First-principles data

missing O atom with added F near the SiO2/Si(001) interface (model 3), 1.8 Å into the amorphous SiO2 from interface 1 by DFT (r2SCAN) (remark: one site in one model; not checked against measurements) => energy of passivation with F2 molecules as the source or sink of atoms (E_F midway between the Si VBM and CBM, negative if exothermic) -3.85 eV, E(products) − E(reactants) for passivation by HF yielding 1/2 H2, with ε_F at silicon midgap -1.04 eV
vacancy on an O site with F incorporated, near the interface of Al2O3 on In0.5Ga0.5As(001) with As termination, 5.2 Å into the amorphous Al2O3 from interface 1, the upper As-terminated (001) face of In0.5Ga0.5As against Al2O3 by hybrid DFT (HSE06) (remark: one site in one model; a lower structure may be missing; not checked against measurements) => defect passivation energy with a reservoir of F2 molecules and a mid-gap Fermi level in In0.5Ga0.5As (negative for an exothermic reaction) -5.23 eV, passivation energy ΔE_pass with HF as precursor and 1/2 H2 as by-product (negative = exothermic), E_F at midgap of In0.5Ga0.5As -2.32 eV
a Ga dangling bond (backed by three N) with added F near the interface of HfO2 on GaN(0001), 0.7 Å into the GaN from interface 1, the Ga face, (0001), of GaN against HfO2 by HISS (remark: one site in one model; the site was built around H, so may be tight; a lower structure may be missing; the passivant also bonds to other atoms; not checked against measurements) => defect passivation energy with a reservoir of F2 molecules and a mid-gap Fermi level in GaN (negative for an exothermic reaction) -4.00 eV, passivation energy ΔE_pass with HF as precursor and 1/2 H2 as by-product (negative = exothermic), E_F at midgap of GaN -0.96 eV
Ge dangling bond backed by Si_2Ge, with added F, in the interface region of SiO2 on a strain-relaxed Si0.75Ge0.25(001) substrate, 0.9 Å into the Si0.75Ge0.25 from interface 1 by DFT (r2SCAN) (remark: one site in one model; the site was built around H, so may be tight; a lower structure may be missing; not checked against measurements) => defect passivation energy with a reservoir of F2 molecules and a mid-gap Fermi level in Si0.75Ge0.25 (negative for an exothermic reaction) -4.09 eV, passivation energy ΔE_pass with HF as precursor and 1/2 H2 as by-product (negative = exothermic), E_F at midgap of Si0.75Ge0.25 -1.28 eV
an N dangling bond (backed by two Ga and one Al) with added F near the interface of Si3N4 on the polar faces of Al0.25Ga0.75N, 1.1 Å into the Al0.25Ga0.75N from interface 2, the N face, (000-1), of Al0.25Ga0.75N against Si3N4 by HISS (remark: one site in one model; the site was built around H, so may be tight; a lower structure may be missing; the passivant doesn't stay bonded at the defect; the defect moves or rebonds away from this site; its depth differs with its charge; not checked against measurements) => defect passivation energy with a reservoir of F2 molecules and a mid-gap Fermi level in Al0.25Ga0.75N (negative for an exothermic reaction) -2.35 eV, passivation energy ΔE_pass with HF as precursor and 1/2 H2 as by-product (negative = exothermic), E_F at midgap of Al0.25Ga0.75N 0.69 eV
V_O + F near the interface of a-ZrO2 on a-Al2O3, 0.6 Å into the amorphous ZrO2 from interface 1 by HISS (remark: one site in one model; a lower structure may be missing; not checked against measurements) => reaction energy of passivation with F2 as the atomic reservoir, E_F at midgap of amorphous ZrO2 (negative if exothermic) -4.13 eV, reaction energy for passivating the defect with HF and liberating 1/2 H2, Fermi level at the middle of the amorphous ZrO2 band gap (exothermic negative) -1.09 eV